DFT results

| Compound | Symmetry | System | Theory | Remark | Result |
|---|---|---|---|---|---|
| indium zinc oxide (amorphous, 5 In per 1 Zn) | - | O atom (bonded to 3 In and 1 Zn; 2.85 Å from the defect) at an O vacancy holding one H (charge +1; as H on metal; the missing O was bonded to 2 In and 1 Zn; nearest metals Zn at 1.9 Å, In at 2.2 Å, In at 2.5 Å, Zn at 3.2 Å and In at 3.2 Å) | LAK on r2SCAN geometries | such values missed their lab check; a learned potential made the glass | nuclear quadrupole coupling constant C_Q of ¹⁷O 1.40 MHz |
| a-Zr₂Al₂O₇ | - | one N2 molecule, guest stationary in the most stable position of one cell, its centre 1.53 Å from the nearest atom of the empty glass, nearest guest–host pair N–O at 2.24 Å | r2SCAN+rVV10 | a learned potential made the glass; bonds of the glass change; for the intact gas, which may also react with the glass | QTAIM charge of the molecule -0.15 e; intramolecular bond distance 1.114 angstrom; Δr_max of the host atoms 1.46 angstrom; strain energy of the glass network 1.43 eV; residual E_strain (gas removed) 0.91 eV |
| hexagonal gallium mononitride | - | Au_Ga center, charge -1, spin 1/2, about C3v symmetry, nucleus: Ga with 4 N at 1.92 to 1.96 Å, 3.21 Å from the atom with the most spin, mean of 3 alike | HSE06 | the isotropic part lacks core polarization | ⁶⁹Ga isotropic hyperfine coupling -45.6 MHz; b(⁶⁹Ga) (axial hf term, A∥ = a + 2b) 1.00 MHz |
| cubic IrAl | Pm3̄m, no. 221 | vacancy-assisted silicon migration, occupying the Ir lattice site, associated with a missing Ir atom | PBEsol on r2SCAN geometries | not checked against measurements | impurity–vacancy binding energy (positive if attractive) 0.08 eV |
| 4H-carborundum | - | Cl_C–Ga_Si complex, 4H polytype, charge +1, spin 1/2, on the hexagonal site of C and the hexagonal site of Si, about Cs symmetry, nucleus: Si with 4 C at 1.87 to 1.90 Å, 3.15 Å from the atom with the most spin, mean of 2 alike | r2SCAN on HSE06 geometries | - | net unpaired spin inside the atomic Voronoi polyhedron 0.014 electrons |
| second intermediate in the aqueous cleavage of the Si-Si bond of SiH(SiH₃)(OH)-SiH₃ (a cluster model of silicon) by NH₂O⁻ | - | 3 further explicit waters, etchant at 1 mol/L, associative path; at this point: with the bond broken and a new group on the center | ωB97M-V/SMD//B3LYP-D4 | - | IAO partial charge of the central Si 1.20 e; leaving-silicon IAO charge -0.25 e |
| a-In–Ga–Zn–O with cation ratio In:Ga:Zn = 3:1:1 | - | nearest metal to an H on metal at an O vacancy holding two H (charge 0) | r2SCAN ΔSCF | not checked against measurements; a learned potential made the glass; some sites aren't minima in HSE06; some sites include a lasting rearrangement of the glass | site-averaged Zn 2p CLS (7 Zn sites, site BE minus mean Zn BE in the defect-free film) 0.09 eV; lowest Zn 2p chemical shift from the mean zinc binding energy in the defect-free film (7 sites where the atom is zinc) -0.21 eV; Zn 2p core-level binding energy shift relative to the Zn average in the defect-free film (maximum over 7 sites where the atom is Zn) 0.50 eV; 1σ of the Zn 2p CLS (N = 7 sites with Zn as that atom) 0.23 eV |
| zinc blende gallium monoarsenide | F4̄3m, no. 216 | Mn_Ga center, charge -1, spin 5/2, about Td symmetry, nucleus: Ga with 4 As at 2.45 to 2.46 Å, 6.93 Å from the atom with the most spin, mean of 12 alike | DD-PBE0 on HSE06 geometries | the isotropic part lacks core polarization | ⁶⁹Ga isotropic hyperfine coupling 0.70 MHz; b(⁶⁹Ga) (axial hf term, A∥ = a + 2b) 0.05 MHz |
| monoclinic zirconium(IV) oxide | P2₁/c, no. 14 | Os_Zr center, charge +1, spin 3/2, about C1 symmetry, nucleus: Zr with 7 O at 2.04 to 2.25 Å, 3.22 Å from the atom with the most spin | HSE06 | not checked against measurements; the sign means little, as η is near 1 | ⁹¹Zr nuclear quadrupole coupling constant (NQCC) -18.3 MHz; EFG asymmetry parameter η 1 |
| amorphous Ga-Zn oxide (Ga:Zn = 1:2) | - | O atom (bonded to 1 Ga and 2 Zn; 2.79 Å from the defect) at an O vacancy holding two H (charge 0; as two H on metals; the missing O was bonded to 1 Ga and 3 Zn; nearest metals Ga at 1.8 Å, Zn at 2.1 Å, Zn at 2.2 Å, Zn at 3.1 Å and Zn at 3.2 Å) | r²SCAN | such values missed their lab check; a learned potential made the glass; includes a lasting rearrangement of the glass | nuclear quadrupole coupling constant C_Q of ¹⁷O 5.63 MHz; EFG asymmetry parameter η 0.40 |
| a-In–Ga–Zn–O with cation ratio In:Ga:Zn = 2:3:1 | - | O atom (bonded to 2 In and 1 Ga; 3.27 Å from the defect) at an O vacancy holding one H (charge -1; as H on metal; the missing O was bonded to 1 In, 2 Ga and 1 Zn; nearest metals In at 1.6 Å, Ga at 2.0 Å, Ga at 2.1 Å, Zn at 2.7 Å and Ga at 3.5 Å) | HSE06 on r2SCAN geometries | such values missed their lab check; a learned potential made the glass; it may ionize in a larger cell; metals trap two of the electrons, and in HSE06 such forms are almost never as stable as charge +1 | nuclear quadrupole coupling constant C_Q of ¹⁷O 4.72 MHz |
| a-As₂Se₃ | - | reaction As-Se + H2 → As-H + H-Se of one molecule with one As-Se bond, post-reaction structure for one scissile bond (2.44 Å, chosen for a low TS), attacked As center bound to 3 Se, leaving-group Se to 2 As at 84° to the scissile bond | r2SCAN+rVV10 | a learned potential made the glass | Bader charge on As at the site of attack 0.61 e; atoms-in-molecules (AIM) net charge of the leaving selenium -0.14 e; Bader charge q of the attacking H from the incoming molecule -0.21 e; QTAIM charge of the transferred H atom -0.02 e |